Task: estimate the DFT-r2SCAN result for Zr3Mn2Cu in P4/mmm, tetragonal.
Answer: bare plasma frequency ω_pl 4.46 eV, RMS Fermi velocity 4.29 ×10⁵ m/s, ρ_0 × λ 11.2 ×10⁻¹⁶ Ω m², ω_p,min 3.32 eV, maximum Drude plasma frequency 4.94 eV and ρλ product along the best axis 9.04 ×10⁻¹⁶ Ω m²